First-principles data

r2SCAN predicts that NaAuS3 [C2/c, no. 15] has a nearest-neighbour S–S distance of 2.10 Å, a first-neighbor distance r(Au–S) of 2.29 Å and a first-neighbor distance r(Na–S) of 2.90 Å.
r2SCAN predicts that HoPO4 [I41/amd, no. 141] has a first-neighbor distance r(P–O) of 1.54 Å and a first-neighbor distance r(Ho–O) of 2.29 Å.
r2SCAN predicts that Bi3(Se2O5)(SeO3)3F [P21, no. 4] has a first-neighbor distance r(Se–O) of 1.66 Å, a first-neighbor distance r(Bi–F) of 2.14 Å and a first-neighbor distance r(Bi–O) of 2.26 Å.
r2SCAN gives Ca4YZn5 [P4/mmm, no. 123] a first-neighbor distance r(Y–Zn) of 3.06 Å and a first-neighbor distance r(Ca–Zn) of 3.15 Å.
r2SCAN gives CaMg3Al2 [C2/m, no. 12] a nearest-neighbour Al–Al distance of 2.62 Å, a first-neighbor distance r(Mg–Al) of 2.81 Å and a first-neighbor distance r(Ca–Al) of 3.23 Å.
r2SCAN+rVV10 predicts that RbTmGeTe3 [P21/m, no. 11] has a first-neighbor distance r(Ge–Te) of 2.66 Å, a first-neighbor distance r(Tm–Te) of 3.00 Å and a first-neighbor distance r(Rb–Te) of 3.61 Å.
r2SCAN+rVV10 predicts that Cs2NaGdCl6 double perovskite has a first-neighbor distance r(Gd–Cl) of 2.65 Å, a first-neighbor distance r(Na–Cl) of 2.70 Å and a first-neighbor distance r(Cs–Cl) of 3.78 Å.
r2SCAN gives Sr2UVS6 [P-1] a first-neighbor distance r(V–S) of 2.42 Å, a first-neighbor distance r(U–S) of 2.59 Å and a first-neighbor distance r(Sr–S) of 2.98 Å.
r2SCAN gives ScMgIrCu [F-43m] a first-neighbor distance r(Mg–Ir) of 2.74 Å, a first-neighbor distance r(Sc–Cu) of 2.74 Å and a first-neighbor distance r(Sc–Ir) of 2.74 Å.
r2SCAN gives Ti2PdCu3Al2 [P-4m2, no. 115] a first-neighbor distance r(Ti–Cu) of 2.59 Å, a first-neighbor distance r(Cu–Al) of 2.60 Å and a first-neighbor distance r(Pd–Al) of 2.63 Å.
r2SCAN+U predicts that inverse trirutile Mn2TeO6 [P42/mnm, no. 136] has a first-neighbor distance r(Te–O) of 1.92 Å and a first-neighbor distance r(Mn–O) of 1.95 Å.
r2SCAN gives Y2MgRh5Ge2 [P4/mbm, no. 127] a first-neighbor distance r(Rh–Ge) of 2.44 Å, a first-neighbor distance r(Y–Ge) of 2.80 Å and a first-neighbor distance r(Mg–Rh) of 2.81 Å.
r2SCAN+U+rVV10 gives ZrVBr6 [P-31m, no. 162] a first-neighbor distance r(V–Br) of 2.63 Å and a first-neighbor distance r(Zr–Br) of 2.64 Å.
r2SCAN gives La2CoCuN [P4/mmm, no. 123] a first-neighbor distance r(Co–N) of 1.82 Å, a first-neighbor distance r(La–N) of 2.60 Å and a first-neighbor distance r(La–Cu) of 3.18 Å.
r2SCAN predicts that Nb6PtSb [Pm-3, no. 200] has a nearest-neighbour Nb–Nb distance of 2.57 Å, a first-neighbor distance r(Nb–Pt) of 2.91 Å and a first-neighbor distance r(Nb–Sb) of 2.93 Å.
r2SCAN gives ZrNiPd2 [P4/mmm, no. 123] a nearest-neighbour Pd–Pd distance of 2.76 Å and a first-neighbor distance r(Zr–Ni) of 2.76 Å.
r2SCAN predicts that MgIrZn4 [P6/mmm] has a nearest-neighbour Zn–Zn distance of 2.46 Å and a first-neighbor distance r(Mg–Ir) of 2.75 Å.
r2SCAN predicts that AgMnUSe4 [Imma, no. 74] has a first-neighbor distance r(Ag–Se) of 2.59 Å, a first-neighbor distance r(Mn–Se) of 2.61 Å and a first-neighbor distance r(U–Se) of 2.76 Å.
r2SCAN predicts that Nb4Ru [C2/m, no. 12] has a nearest-neighbour Nb–Nb distance of 2.67 Å and a first-neighbor distance r(Nb–Ru) of 2.75 Å.
r2SCAN+rVV10 predicts that Ra2SbCl [R-3m, no. 166] has a first-neighbor distance r(Ra–Cl) of 3.49 Å and a first-neighbor distance r(Ra–Sb) of 3.51 Å.
r2SCAN predicts that Zr2CoAl3 [P63/mmc, no. 194] has a first-neighbor distance r(Co–Al) of 2.57 Å and a first-neighbor distance r(Zr–Al) of 3.01 Å.
r2SCAN+rVV10 gives C7H7N13O7 [P-1] a first-neighbor distance r(H–O) of 0.97 Å, a first-neighbor distance r(H–N) of 1.02 Å, a first-neighbor distance r(O–N) of 1.23 Å, a first-neighbor distance r(C–N) of 1.31 Å and a nearest-neighbour C–C distance of 1.40 Å.
r2SCAN+rVV10 gives C28H18N6O10Zn2 [P-1] a first-neighbor distance r(C–H) of 1.08 Å, a first-neighbor distance r(C–O) of 1.23 Å, a first-neighbor distance r(C–N) of 1.31 Å, a nearest-neighbour C–C distance of 1.38 Å and a first-neighbor distance r(Zn–O) of 1.96 Å.
r2SCAN gives Sc3GaAl3 [Imm2, no. 44] a first-neighbor distance r(Ga–Al) of 2.51 Å, a nearest-neighbour Al–Al distance of 2.59 Å, a first-neighbor distance r(Sc–Al) of 2.92 Å and a first-neighbor distance r(Sc–Ga) of 2.93 Å.